Simulation summary

fluorinated β-Ga₂O₃ (010) surface with an F coverage of 11.6 nm⁻², reaction Ga* + 3 F* + 2 HCOOH(g) → Ga vacancy + GaF(HCOO)2(g) + 2 HF(g) at a top Ga atom (originally bonded to 3 F and 2 O), simulation cell with a 1.37 nm² cross-section parallel to the surface
functional: RPBE//r2SCAN+rVV10
remark: r2SCAN+rVV10 missed its lab check on which materials etch; the surface is metastable, as it has a lower form
overall energy of reaction per atom etched: 1.99 eV